bare W(110), reaction HfCp(NMe2)3 → C11H22HfN3* + H* (by C-H scission; HfCp(NMe2)3 = (cyclopentadienyl)tris(dimethylamido)hafnium) at a full inhibitor layer of 1,2,4-triazole (bound by triazole → C2H3N3*; 2.7 per nm²), 1.48 nm² cell, gas at 10 Pa; transition-state theory on optB88-vdW//r2SCAN+rVV10 (remark: not checked against measurements; a product has no bond to the surface, and might desorb; assumes that the H is carried off; with estimated vibrations); log10 of the site-normalised net rate (s⁻¹) at 150 °C, parallel reactions not considered: -1.1; log10 of the site-normalised net rate (s⁻¹) at 250 °C, parallel reactions not considered: -2.0; log10 of the site-normalised net rate (s⁻¹) at 350 °C, parallel reactions not considered: -2.8